Simulation summary

## ThIrSi3 (I4mm, #107)
TASK results
N(E) within ~0.2 eV of E_F: 0.319 states/eV per atom

## Al3N2As (P3m1, #156), neutral N-site vacancy (site 3 of 4), 36-atom cell, from the pure elements
rev-vdW-DF2 results
remark: doubtful: it includes the strain energy of another functional's geometry
E_f: 5.00 eV

## CdS (R3m), (11-20) surface, 6.2 Å film
r²SCAN results
E_surf: 0.47 J/m²

## CaRhN (P4/mmm, #123), substitutional Cl impurity at the N site, 1 in 8
PBEsol results
remark: doubtful: two programs disagree under PBEsol
ΔE_sub: 0.93 eV

## Y4BiTe3 (Cmmm, #65), neutral Te-on-Bi antisite defect, 32-atom cell
LDA results
N(E) within ~0.4 eV of E_F: 0.554 states/eV per atom

## KAu3Sn3(100) slab (Pmmn, #59), 9.3 Å film
HSE12s results
theoretical E_g: 0.00 eV

## CdBiSb(11-20) slab (P3m1, #156), 8.5 Å film
r²SCAN results
remark: doubtful: it includes the strain energy of another functional's geometry
E_surf: 0.29 J/m²

## BaPtSnGe2 (I4mm, #107), neutral O in an interstitial position, 25-atom cell
TM results
N(E) within ~0.4 eV of E_F: 0.355 states/eV per atom